bulk InSb (F-43m) in which 1.56% of the antimony sites are occupied by tellurium (impurity density 2.3×10²⁰ cm⁻³), periodic array of neutral dopants, at the undoped r2SCAN+rVV10 lattice; DFT (r2SCAN) (remark: the same calculation in HSE06 missed its lab check); change from spin-orbit coupling in the optical effective mass (undoped host with as many electrons in rigid bands) 0.0 %
a-GaZnO (Ga:Zn = 1:1), Zn atom (bonded to 4 O; to 5 O without the defect; 2.35 Å from the defect) at interstitial H (charge +1; as a hydroxyl; nearest metals Zn at 2.3 Å, Zn at 2.4 Å, Zn at 2.4 Å, Zn at 2.6 Å and Ga at 3.6 Å); DFT (r2SCAN) (remark: such values missed their lab check; a learned potential made the glass); quadrupole coupling C_Q of ⁶⁷Zn -10.3 MHz; field-gradient asymmetry η 0.85
Cl on O's site in amorphous In-Ga-Zn oxide (In:Ga:Zn = 5:1:6), mean over sites; hybrid DFT (HSE06) (remark: a learned potential made the glass; not checked against measurements; a lower hop is often missed; one hop doesn't show how mobile it is; the sites that gave a value needn't be typical); lowest single-hop barrier (charge +1, Cl moves to another place) 1.52 eV
amorphous In-Ga oxide (In:Ga = 2:1), In atom (bonded to 6 O and 1 H; to 6 O without the defect; 1.94 Å from the defect) at interstitial H (charge -1; as H on metal; nearest metals In at 1.9 Å, In at 1.9 Å, Ga at 2.6 Å, In at 3.2 Å and Ga at 3.3 Å); DFT (r2SCAN) (remark: not checked against measurements; a learned potential made the glass; usually not the lowest form at this charge; includes a lasting rearrangement of the glass; without the cell's charged background, about 0.2 eV higher per unit of positive charge; with the core hole its sign may differ); initial-state In 1s binding-energy shift (relative to its element's mean in the defect-free film) 0.01 eV; initial-state In 1s binding-energy shift (relative to the same atom without the defect) 0.14 eV
anatase TiO2:Bi,Ta (1 Bi and 1 Ta at Ti sites, 16-formula-unit cell), lowest arrangement found, stress-free, space group P1, the ideal anatase cell's axes a ≤ b; DFT (LDA) (remark: the same calculation in r2SCAN+rVV10 missed its lab check; the cell is polar, so this may be a frozen ferroelectric's response); soft-mode frequency along a 251 cm-1; soft-mode frequency along b 41 cm-1; soft-mode frequency along c 306 cm-1; soft-mode share of the ionic permittivity along a 0.14; soft-mode share of the ionic permittivity along b 0.17; soft-mode share of the ionic permittivity along c 0.24
rutile titanium dioxide, titanium-site vacancy, net spin 0 μB at charge -2 and 1 μB at charge -3, in a metastable form at charge -3; HISS (remark: one charge is never the lowest (negative U); depends on the cell's size; such values missed their lab check); relaxation energy (charge -2, from the geometry of charge -3) 1.12 eV; Huang Rhys factor (charge -2, from the geometry of charge -3) 15; effective phonon energy (charge -2, along the -2/-3 configuration coordinate) 69 meV; effective phonon energy (charge -3, along the -2/-3 configuration coordinate) 64 meV
AlCl3(ads) → AlCl2(ads) + Cl(ads) on Al-terminated Al3Ta(110), CH3O-precovered at 8.6 nm⁻², 1.4 nm² cell; r2SCAN+rVV10//rev-vdW-DF2 (remark: the same calculation in rev-vdW-DF2 missed its lab check on clean surfaces' barriers; the saddle has no imaginary mode on a rigid slab; the surface itself rearranges; counts from the reactant's rearranged layer; the top may be too high, as its layer is in a higher form than the reactant's; it binds differently on the clean surface); energy of the transition state less that on the clean surface, both relative to the gas 2.58 eV
ditantalum nitride (P-31m), interstitial carbon atom, most stable site, C takes a site of N and pushes that atom out, C next to 6 Ta, host N displaced off the lattice sites; DFT (r2SCAN); Bader charge of C -1.98 e; Bader volume of C 10.6 Å³
rutile GeO2 (P42/mnm), Hg on Ge's site, net spin 1 μB at charge -1 and 0 μB at charge -2; hybrid DFT (HSE06); mass-weighted displacement ΔQ between the charge states (-1/-2) 1.15 amu^½ Å; largest displacement of an atom between the charge states (-1/-2) 0.10 Å
clean Cu(111) dosed with 9.1 Cl atoms per nm², one impact of a neutral 15 eV Ar atom, incident along the normal, on a line that passes 0.84 Å from Cl 1.6 Å above the top and 0.17 Å from Cu 0.4 Å below the top, slab at 0 K; r2SCAN molecular dynamics (remark: the total energy wasn't well conserved; one trajectory, not a mean); greatest recoil energy of any of the slab's Cu atoms 4.65 eV; greatest recoil energy of any of the slab's Cl atoms 5.68 eV
the reaction Al(CH3)3F* → Al(CH3)2F* + CH3* on Al-terminated D023-ZrAl3(110); RPBE//rev-vdW-DF2 (remark: no saddle was found on the path); energy of the proposed path's top above the adsorbed reactant 0.25 eV
gaseous PCl2(OiPr), name: dichloro(isopropoxy)phosphine; binary-encounter-Bethe (BEB) theory on G0W0 levels//ωB97X-D3(BJ) (remark: not checked against measurements); electron-impact ionization rate coefficient (Maxwellian electrons, kT = 2 eV) 3.4e-16 m³/s; electron-impact ionization rate coefficient (Maxwellian electrons, kT = 3 eV) 3.3e-15 m³/s; electron-impact ionization rate coefficient (Maxwellian electrons, kT = 5 eV) 2.4e-14 m³/s; electron-impact ionization rate coefficient (Maxwellian electrons, kT = 10 eV) 1.3e-13 m³/s